Formula; Space group; Case; Theory; Remark; Result
gaseous GeMeI3⁻; -; doublet, anion of: triiodo(methyl)germane; ωB97X-D3(BJ); -; "vibrational zero-point energy 1.047 eV; min. harmonic vib. freq. 12 cm-1; highest harmonic frequency 3172 cm-1"
a bilayer of α-In2Se3 (fourfold side down) on α-In2Se3 (fourfold side up) in AcBbA AbBcA stacking; -; under a vertical pressure of 2 GPa, sites lettered from the bottom, anions in capitals; optB86b-vdW; "not checked against measurements; a layer's own planes slip at some shifts, so it may keep its form only by symmetry; sensitive to the choice of valence shells"; "energy (enthalpy) relative to AcBbA BcCaB stacking 232.35 meV per unit cell; vdW gap d_vdW (atomic plane to atomic plane) 3.489 Å"
low-density a-InGaZnO₄ model with ρ = 4.75 g·cm⁻³; -; "O atom (neighbours Ga at 1.82 Å (which has 4 O), In at 2.05 Å (4 O), Zn at 2.17 Å (4 O); 3.08 Å from the defect) at an O vacancy holding one H (charge +1; as H on metal; the missing O was bonded to 2 In and 1 Ga; nearest metals Ga at 1.7 Å, In at 2.1 Å, Zn at 3.3 Å, In at 3.4 Å and In at 3.6 Å)"; r2SCAN; "not checked against measurements; a learned potential made the glass; includes a lasting rearrangement of the glass; without the cell's charged background, about 0.2 eV higher per unit of positive charge; with the core hole its sign may differ"; "initial-state O 1s core-level shift (CLS) from the mean O binding energy in the defect-free film -0.10 eV; defect-induced initial-state shift in the O 1s binding energy of the same atom 0.51 eV"
Si-Ge bond breaking by HF(aq) in SiGe modeled as a SiH(GeH₃)(OH)-GeH₃ cluster; -; 3 further explicit waters, etchant at 1 mol/L, an alternative to the lowest path found, associative path; PBE0-D3(BJ)/SMD//B3LYP-D4; "this method missed its lab check; a structure keeps a stray imaginary mode; ωB97M-V's barriers for Ge and SiGe are far above those from measured etch rates"; overall free-energy barrier ΔG‡ (25 °C, largest climb from the reactants or any earlier minimum) 81.1 kJ mol⁻¹
GaMe3 adsorbed on Ru(0001), with a quarter layer of O in hcp hollows (2×2); -; coverage 0.99 per nm², intact; r2SCAN+rVV10; "not checked against measurements; at best metastable, as a reacted form is lower in r2SCAN+rVV10"; E_ads (negative for stable adsorption) -1.27 eV
gas-phase reaction MoOCl4 + cyclo[OSiH2OSiH2OSiH2OSiH2] → MoO(OSiH2OSiH2OSiH2OSiH2Cl)Cl3; -; "second reactant: a molecular model of a siloxane ring of four Si; surface modeled: silica"; r2SCAN-D4//ωB97X-D3(BJ); not checked against measurements; activation enthalpy at 298 K relative to the separated reactants on the singlet surface 62.4 kJ mol⁻¹
orthorhombic Lu₃Cu₃Ga₈; Immm, no. 71; r2SCAN structure, axes a < b < c; HSE06 + Boltzmann transport with a constant relaxation time; "the same calculation in r2SCAN missed its lab check on Hall coefficients for a constant mean free path; the mean Hall coefficient's sign depends on the scattering that is assumed"; "ordinary R_H at 295 K (H ∥ a, low-field limit, negative if electron-like) 1.81 ×10⁻¹⁰ m³/C; weak-field ordinary Hall coefficient at 295 K with the magnetic field along the b axis -1.93 ×10⁻¹⁰ m³/C; 295 K low-field ordinary Hall coefficient (B along c, electrons negative, holes positive) 11.0 ×10⁻¹⁰ m³/C; directionally averaged low-field Hall coefficient R_0 at T = 295 K 3.64 ×10⁻¹⁰ m³/C"
gas-phase dissociative ionization e⁻ + B(vinyl)Cl2 → B(vinyl)Cl + Cl⁺ + 2 e⁻; -; -; r2SCAN-D4//ωB97X-D3(BJ); not checked against measurements; thermochemical threshold at 0 K 18.11 eV
bare Mo(110); -; ordered monolayer of the phosphonic acid C4H11O3P (R-PO(OH)2 → RPO3H* + ½ H2, R = butyl), 3.58 molecules per nm², 1 per cell; rev-vdW-DF2; -; "count of tail torsion angles in the gauche state 0 per cell; mean number of surface anchoring bonds 3 per molecule; average distance from the adsorbate's O to the surface Mo atoms it is bonded to 2.24 Å"
H at the Σ9 (111)/(-1-15)[1-10] ATGB of fcc Cu; -; one solute atom per 1.00 nm²; RPBE; only its sign in r2SCAN was checked against measurements; Rice-Wang change in cleavage work per impurity atom (negative when embrittling), impurity at its minimum-energy site on either cleaved surface -0.56 eV
4H-SiC; P63mc; interstitial N, 4H polytype, charge +1, on the C site with 4 Si at 1.88 to 1.90 Å; r2SCAN; "such values missed their lab check; the frozen core may make Si's shifts 10 to 20% too large"; "Si 2p binding energy shift relative to defect-free bulk in the initial-state approximation (single atom 1.7 Å from the defect centre) 0.66 eV; Si 2p binding energy shift relative to defect-free bulk in the initial-state approximation (single atom 1.8 Å from the defect centre) 0.86 eV; initial-state Si 2p core-level binding-energy shift relative to the perfect crystal, averaged over 2 atoms 2.6 Å from the defect center 0.29 eV; initial-state Si 2p core-level binding-energy shift relative to the perfect crystal, averaged over 2 atoms 3.0 Å from the defect center 0.34 eV"
a-InGaZnO (In:Ga:Zn = 4:2:3); -; "In atom (neighbours O at 2.07, 2.07, 2.10 and 2.16 Å; nearest metal In at 3.09 Å; 2.15 Å from the defect) at an O vacancy (charge +1; the missing O was bonded to 2 In and 1 Zn; nearest metals In at 2.0 Å, Zn at 2.1 Å, In at 2.2 Å, Ga at 3.5 Å and In at 3.5 Å)"; LAK on r2SCAN geometries; "a learned potential made the glass; it may ionize in a larger cell; this form is never the stable one in HSE06"; "s-orbital spin population in the atom's PAW sphere 0.035 electrons; l = 1 projected spin population in the atom's PAW augmentation sphere 0.019 electrons; n_d↑ − n_d↓ in the atom's PAW sphere 0.006 electrons"
freestanding HfO₂ membrane with (001) faces and 6 cation layers, derived from the tetragonal P42/nmc polymorph; -; indexed on a 3.6 × 3.6 × 5.2 Å cell, with 2 × (O added as a peroxide) on each face per 25 Å² cell; LDA on r2SCAN+rVV10 geometries; "not checked against measurements; it may have no barrier to the lower form; only metastable"; "γ_surf (mean of both faces, relative to the crystal and free O2 at 0 K) 1.58 J m⁻²; relative energy (references: bulk monoclinic P21/c and free O₂, 0 K) 533.3 meV per cation; surface peroxide formation energy E_f per extra O atom (bare slab reference, O₂ reservoir, negative if favorable) -0.131 eV; absolute vacuum-level difference between the two surfaces 1.40 eV"
cubic diamond (C); -; substitutional Sc, in its lowest form at each charge; DD-r2SCAN; the spin is unsure; "lowest principal elastic dipole moment at charge +1 and E_F = E_v (positive sign: defect expands the lattice) 26.4 eV; intermediate principal double-force moment of the defect (elastic dipole, positive = expansive), charge +1, Fermi level at the top of the valence band 35.6 eV; most positive principal value of the elastic dipole tensor for charge state +1, Fermi level pinned at the VBM (positive for an expansive defect) 51.7 eV"
methylated a-SiO₂ (SiOCH model) with 2.8 Si-CH₃ and 1.4 OH per nm²; -; reaction O-H* + Si2H6 → O-SiH3* + SiH4, 1.45 nm² cell; r2SCAN+rVV10; "not checked against measurements; one patch of a glass that a learned potential made; the slab may have a lower form"; "reaction energy to the adsorbed products, relative to the separated reactants -1.22 eV; reaction energy between isolated reactants and isolated products -1.11 eV; desorption energy E_des of the gas-phase product 0.11 eV"
amorphous Ga-Zn oxide (Ga:Zn = 5:1); -; "H atom (neighbours Ga at 1.55 Å (which has 4 O), Ga at 1.86 Å (3 O); nearest O at 2.42 and 2.55 Å) at an O vacancy holding one H (charge -1; as H on metal; the missing O was bonded to 3 Ga; nearest metals Ga at 1.6 Å, Ga at 1.8 Å, Ga at 2.1 Å, Ga at 3.4 Å and Ga at 3.4 Å)"; LAK on r2SCAN geometries; "such values missed their lab check, which had only other elements; a learned potential made the glass; metals trap two of the electrons, and in HSE06 such forms are almost never as stable as charge +1"; "NQCC C_Q for ²H 0.110 MHz; EFG asymmetry parameter η 0.02"
a-InGaZnO (In:Ga:Zn = 2:1:2); -; O atom (bonded to 3 In and 1 Ga at 2.05 to 2.16 Å), defect-free, quenched sample 4; HSE06 on r2SCAN geometries; "such values missed their lab check; a learned potential made the glass"; nuclear quadrupole coupling constant C_Q of ¹⁷O -2.74 MHz
Si₃₆F₈O₆₈ model of FSG (SiOF) containing 7 atom % F; -; reaction Si-O + NH3 → Si-NH2 + H-O of one molecule with one Si-O bond, lowest found in a search over such bonds; PBE0-D3(BJ) on r2SCAN+rVV10 geometries; "barely checked against measurements; the glass is a bond-switching model; probably about 0.2 eV too low, to judge by coupled cluster on molecules"; energy of the activated complex relative to the free gas and the bare glass 0.39 eV
gaseous NiOI⁻; -; triplet, anion of: iodooxonickel; ωB97X-D3(BJ); -; "Hirshfeld partial charge on nickel -0.03 e; Hirshfeld partial charge on oxygen -0.53 e; Hirshfeld partial charge on iodine -0.44 e; unpaired spin population on nickel from Hirshfeld analysis 1.27; unpaired spin population on oxygen from Hirshfeld analysis 0.68; unpaired spin population on iodine from Hirshfeld analysis 0.05"
bare Al(111) surface; -; "surface Al atom (bonded to 6 Al, and to N of the adsorbate; 0.6 Å above the adsorbate-free surface's top heavy atom; one of 2 alike) beside intact adsorbed Hf(NMe2)4, coverage 0.91 per nm²"; RPBE ΔSCF on r2SCAN+rVV10 geometries; its lab check passed, but had no case like this; "Al 2p3/2 core-level binding energy relative to E_F (calibrated against one experimental peak) 72.97 eV; Al 2p3/2 CLS relative to the substrate component 0.33 eV"
adlayer of atomic Al on Al-terminated θ-CuAl2(001); -; 1.46 nm² cell; rev-vdW-DF2; not checked against measurements; "ΔE_f per adsorbate at 0.7 nm^-2 vs. Al(s), mean 0.06 eV; ΔE_f per adsorbate at 10.9 nm^-2 vs. Al(s), mean -0.01 eV; ΔE_f per adsorbate at 13.7 nm^-2 vs. Al(s), mean -0.01 eV; ΔE_f per adsorbate at 14.4 nm^-2 vs. Al(s), mean -0.01 eV; ΔE_f per adsorbate at 15.1 nm^-2 vs. Al(s), mean 0.00 eV; ΔE_f per adsorbate at 15.7 nm^-2 vs. Al(s), mean 0.01 eV"
amorphous In₂O₃ with an amorphous HfO₂ overlayer; -; "O atom (bonded to 1 H at 0.99 Å and 2 Hf at 2.06 to 2.12 Å; bonded to the added H; 1.7 Å into the amorphous HfO2 from the interface) at an O vacancy with added 2 H (charge +4; 0.3 Å into the amorphous In2O3 from the interface) in a stack"; r2SCAN ΔSCF on HSE06 geometries; "atoms' shifts narrowly missed their lab check; one small model of the interface; includes a wider rearrangement of the stack; atoms move off their sites; the passivant doesn't stay bonded at the defect; includes this model's interface dipole"; O 1s BE shift (reference: mean peak position inside the amorphous In₂O₃, defect absent) 1.91 eV
the gas-phase dissociative ionization e⁻ + C4F10 → n-C4F9⁺ + F + 2 e⁻; -; parent molecule: decafluorobutane; PBE0-D3(BJ)//ωB97X-D3(BJ); -; thermochemical threshold at 0 K 14.10 eV
3C-SiC (F-43m) with Bi on 3.12% of the C sites (1.5×10²¹ cm⁻³); -; periodic array of neutral dopants, at the undoped r2SCAN lattice, no spin-orbit coupling; LAK on r2SCAN geometries; the same calculation in HSE06 missed its lab check; "calculated ΔE_g (undoped host, same electron density, jellium background) -0.051 eV; optical mass of the pristine host at the same free-electron density with compensating jellium 0.377 m_e; unscreened free-carrier plasma energy of the undoped crystal with as many electrons and a uniform neutralising background 2.35 eV"